Computed values

Within a calculation of effective masses (r2SCAN on HSE06+D3's structure, without spin-orbit coupling), CuScSe₂ in #156 is found to have an avg. m_h* of 0.55 m_e, an electron effective mass for density of states calculations of 2.07 m_e, a smallest principal value of the conduction-band effective mass tensor of 0.72 m_e, a maximum directional electron effective mass of 0.89 m_e, a vertical energy gap from the conduction band edge to the next band up of 1.53 eV and a valence-band DOS effective mass of 0.95 m_e.